crystal & system & method & remark & pre-reaction coadsorption energy of the two molecules (negative values indicate binding) [eV] \\
\hline
α-cristobalite SiO2(101) with 4.9 NH2 per nm² & etch step (*O)3SiF + HF(g) + H2O(g) → (*O)2SiF2 + *OH + H2O(g) (HF breaking the Si-O back bond, with H2O as the proton's relay), 1.63 nm² cell & RPBE//r2SCAN+rVV10 & not checked against measurements; a proton is already shared or passed in the adsorbed state; other bonds change too; the surface is metastable, as it has a lower form & -0.63 \\